Relaxed structures from a DFT study of the gas-phase reaction Mo(CO)5 + SiH(OSiH3)3 → MoH(Si(OSiH3)3)(CO)5; second reactant: a molecular model of a hydride, surface modeled: silica

They can include metastable forms and fragments. Learned potentials proposed many of the starting structures.

A free molecule (5 C, 10 H, 1 Mo, 8 O and 4 Si atoms, singlet), relaxed in ωB97X-D3(BJ):
28
pbc="F F F"
Mo -1.3 -1.347 -0.637
C -0.821 -3.151 0.266
O -0.556 -4.149 0.744
C 0.448 -1.46 -1.681
O 1.413 -1.536 -2.288
C -3.098 -1.233 0.396
O -4.083 -1.157 0.959
C -1.826 0.384 -1.592
O -2.153 1.326 -2.146
C -2.206 -2.364 -2.167
O -2.715 -2.934 -3.014
H -0.761 -0.771 0.95
Si 2.016 -1.405 1.921
H 2.344 -2.322 0.799
H 3.229 -1.142 2.729
H 0.972 -2.042 2.766
O 1.472 0.03 1.335
Si 0.161 0.51 0.48
O -0.709 1.605 1.315
Si -0.802 3.249 1.236
H 0.557 3.846 1.212
H -1.54 3.656 0.015
H -1.531 3.713 2.44
O 0.793 1.323 -0.798
Si 2.335 1.744 -1.209
H 2.293 2.251 -2.601
H 3.235 0.568 -1.129
H 2.832 2.808 -0.302

The reactants' complex (5 C, 10 H, 1 Mo, 8 O and 4 Si atoms, singlet), relaxed in ωB97X-D3(BJ):
28
pbc="F F F"
Mo -0.842 -1.728 -0.953
C -1.418 -0.275 -2.283
O -1.775 0.441 -3.099
C 1.037 -1.755 -1.775
O 2.062 -1.826 -2.275
C -2.744 -1.761 -0.166
O -3.812 -1.815 0.233
C -1.411 -3.002 -2.331
O -1.746 -3.75 -3.14
C -0.364 -3.381 0.163
O -0.136 -4.373 0.686
Si 1.45 1.861 -1.423
H 1.267 1.291 -2.776
H 2.303 0.957 -0.606
H 2.077 3.2 -1.504
O -0.021 2.02 -0.691
Si -0.809 1.299 0.525
H -2.241 1.192 0.24
O -0.577 2.107 1.91
Si 0.55 3.154 2.506
H 0.022 4.537 2.434
H 1.795 3.054 1.699
H 0.833 2.785 3.912
O -0.184 -0.222 0.722
Si 0.934 -0.872 1.774
H 1.486 0.227 2.602
H 0.246 -1.863 2.628
H 2.017 -1.5 0.99
